DFT results

Calculations on orthorhombic Cs2PbSnIBr5 (space group Pmmm) with revPBE+D3(BJ) yield a harmonic average of the effective mass of holes over crystal directions of 0.093 m₀.
Calculations on monoclinic Tl3AsSe2S (space group Cm) with GGA-PBEsol yield a harmonic average of the effective mass of holes over crystal directions of 0.291 m₀, a maximum zone-centre phonon frequency ω_max of the modelled cell of 334.9 cm⁻¹ and a mixing enthalpy with respect to R3m Tl3AsSe3 and R3m Tl3AsS3 of 1.704 meV atom⁻¹.
Calculations on rhombohedral GaAl4As4Sb (space group R3m) with GGA-PBEsol yield a harmonic average of the effective mass of holes over crystal directions of 0.189 m₀.
Calculations on orthorhombic CsKAg2O2 (space group Immm) with WC (remark: doubtful) yield a harmonic average of the effective mass of holes over crystal directions of 3.306 m₀.
With PBE+D3(BJ), we obtain for monoclinic ZnSnO3 (space group C2/m) (remark: doubtful) a harmonic average of the effective mass of holes over crystal directions of 2.872 m₀.
With r²SCAN, we obtain for cubic ordered Mg0.25Cd0.75S (space group Pm-3m) a harmonic average of the effective mass of holes over crystal directions of 0.488 m₀, a maximum zone-centre phonon frequency ω_max of the modelled cell of 269.9 cm⁻¹ and a mixing enthalpy with respect to Fm-3m CdS and Fm-3m MgS of 21.82 meV atom⁻¹.
With r²SCAN, we obtain for Cs3Rb3Cl3I2Br (space group Cmm2) (remark: doubtful) a harmonic average of the effective mass of holes over crystal directions of 1.238 m₀.
Calculations on tetragonal K5BaSrSb3 (space group I-4m2) with PBE+D4 yield a harmonic average of the effective mass of holes over crystal directions of 0.504 m₀, a maximum zone-centre phonon frequency ω_max of the modelled cell of 131.0 cm⁻¹ and a mixing enthalpy with respect to I4/mmm K5Sr2Sb3 and I4/mmm K5Ba2Sb3 of 4.717 meV atom⁻¹.
With revTPSS, we obtain for monoclinic ScBiSb2Se3Te3 (space group Pm) a harmonic average of the effective mass of holes over crystal directions of 0.657 m₀.
Calculations on monoclinic Mg4ZnS3Se2 (space group Cm) with r²SCAN yield a harmonic average of the effective mass of holes over crystal directions of 0.881 m₀.
With GGA-PBEsol, we obtain for Na4H3F (space group Pm-3m) a harmonic average of the effective mass of holes over crystal directions of 1.415 m₀, a shear modulus (VRH average) of 22.51 GPa, an E_Hill of 53.85 GPa, a maximum zone-centre phonon frequency ω_max of the modelled cell of 841.8 cm⁻¹, a mixing enthalpy with respect to Fm-3m NaF and Fm-3m NaH of 6.951 meV atom⁻¹ and a Poisson's ratio ν_H in the Hill approximation of 0.196.
Calculations on monoclinic ordered AlSb0.4As0.6 (space group Cm) with r²SCAN yield a harmonic average of the effective mass of holes over crystal directions of 0.327 m₀.
Calculations on monoclinic YTaO4 (space group P21) with GGA-PBEsol yield a harmonic average of the effective mass of holes over crystal directions of 1.880 m₀.
Calculations on trigonal ZrSSe (space group P3m1) with r²SCAN+D3(BJ) yield a harmonic average of the effective mass of holes over crystal directions of 0.402 m₀.
With revTPSS, we obtain for cubic SrPbTi2O6 (space group Fm-3m) (remark: doubtful) a harmonic average of the effective mass of holes over crystal directions of 1.375 m₀.
Calculations on a 2D sheet of hexagonal ordered GaSe0.5S0.5 (space group P63mc) (2L) with PBE+D3(BJ) yield a harmonic average of the effective mass of holes over crystal directions of 3.141 m₀.
Calculations on monoclinic ordered SnS0.5Se1.5 (space group P21/m) with PBEsol+D3(BJ) (remark: doubtful) yield a harmonic average of the effective mass of holes over crystal directions of 0.551 m₀.
With PBE+D3(BJ), we obtain for monoclinic BiSbS3 (space group Cm) a harmonic average of the effective mass of holes over crystal directions of 0.786 m₀.
With PBE+D3(BJ), we obtain for monoclinic ordered Hf0.5Zr0.5Cl4 (space group P2) (remark: doubtful) a harmonic average of the effective mass of holes over crystal directions of 2.041 m₀.
With GGA-PBEsol, we obtain for monoclinic Al5InP3As3 (space group Cm) a harmonic average of the effective mass of holes over crystal directions of 0.244 m₀, a shear modulus (VRH average) of 39.89 GPa and an E_Hill of 101.8 GPa.
Calculations on orthorhombic Bi2SeSCl2 (space group Pmc21) with LDA yield a harmonic average of the effective mass of holes over crystal directions of 0.827 m₀.
With r²SCAN, we obtain for CaMg3Te8 (space group R-3) a harmonic average of the effective mass of holes over crystal directions of 0.544 m₀ and a mixing enthalpy with respect to Pa-3 MgTe2 and Pa-3 CaTe2 of 9.141 meV atom⁻¹.
With LDA, we obtain for Na2TaNbO6 (space group P4/m) a harmonic average of the effective mass of holes over crystal directions of 1.612 m₀.
Calculations on a 2D sheet of 2H-MoTe2 (space group P63/mmc) (3L) with rev-vdW-DF2 (remark: doubtful) yield a harmonic average of the effective mass of holes over crystal directions of 1.962 m₀.